Computed values

formula  symmetry  case  functional  remark  directional harmonic mean hole mass ⟨1/m_h*⟩⁻¹ [m0]
C2N2Te  Cmce, No. 64  under an applied pressure of 3 GPa  HLE16  -  1.391
Ca2AlNS2  Cmc2_1, No. 36  -  PBEsol  -  1.821
C3H6N8  P-1, No. 2  under an applied pressure of 2 GPa  r2SCAN+D3(BJ)-ATM  doubtful  3.220
LaTiNO2  Pmma, No. 51  -  PBEsol  -  0.425